Computed values

MACE-MPA-0 (machine-learned potential) predicts that Ru<sub>3</sub>V (I4/mmm) has a formation energy of -0.1 eV/atom. PET-OMat-S (machine-learned potential) gives Co<sub>2</sub>Ta (Cmcm) a formation energy of -0.2 eV/atom. LDA gives YSc<sub>2</sub>S (R-3m) a formation energy of -1.0 eV/atom. BLYP gives CaPt3Si2 (P6/mmm) a formation energy of -0.8 eV/atom. HSE06 gives TlAsH<sub>4</sub> (C2) (remark: doubtful: it includes the strain energy of another functional's geometry) a formation energy of 0.3 eV/atom. r2SCAN gives Ga<sub>6</sub>ZrMg (C2/m) (C2/m order) a formation energy of -0.2 eV/atom. SevenNet-l3i5 (machine-learned potential) predicts that SnSc<sub>6</sub>GeS<sub>4</sub> (C2/m) has a formation energy of -1.5 eV/atom. PET-OMat-S (machine-learned potential) gives IrCoFe<sub>6</sub>Ti<sub>8</sub> (I4/mmm) a formation energy of -0.5 eV/atom. PBEsol gives Sn<sub>2</sub>PdBa (Cmcm) a formation energy of -0.7 eV/atom. PBEsol gives VTiMnO<sub>4</sub> (Cm) (remark: not the ground state) a formation energy of -2.2 eV/atom. r2SCAN predicts that Ni<sub>8</sub>RhFe<sub>3</sub> (C2/m) (remark: doubtful: it includes the strain energy of another functional's geometry) has a formation energy of -0.1 eV/atom. LDA predicts that InHf<sub>3</sub>N (Pm-3m) (remark: doubtful: it includes the strain energy of another functional's geometry) has a formation energy of -0.9 eV/atom. r2SCAN predicts that NiCo<sub>4</sub>Ru<sub>2</sub> (R3m) (remark: doubtful: it includes the strain energy of another functional's geometry) has a formation energy of 0.2 eV/atom. HSE06 predicts that TlNa2AgO2 (I4/mmm) (remark: doubtful: it includes the strain energy of another functional's geometry) has a formation energy of -0.8 eV/atom. HSE06 gives Al<sub>3</sub>Ga<sub>4</sub>Sb<sub>4</sub>As<sub>3</sub> (Imm2) a formation energy of -0.3 eV/atom. PET-OMAD-S (machine-learned potential) predicts that PtRuP (F-43m) has a formation energy of -0.5 eV/atom. r2SCAN gives Au<sub>2</sub>PtAl<sub>3</sub> (P4/mmm) a formation energy of -0.5 eV/atom. PBEsol gives PbSnZnS3 (I4mm) a formation energy of -0.5 eV/atom. PET-OMat-S (machine-learned potential) gives CuPt<sub>2</sub>Ta (P4/mmm) a formation energy of -0.5 eV/atom. HSE06 gives TiZnSn (P63/mmc) a formation energy of -0.1 eV/atom. PBEsol predicts that In2GeS4 (I-4m2) has a formation energy of -0.4 eV/atom. PBEsol gives Zr<sub>4</sub>CN (I-4m2) a formation energy of -1.0 eV/atom. PBEsol gives PbGe<sub>3</sub> (P-4m2) a formation energy of 0.2 eV/atom. r2SCAN predicts that MgBa<sub>2</sub>N<sub>6</sub>Si<sub>6</sub>O<sub>6</sub> (R-3) has a formation energy of -2.0 eV/atom.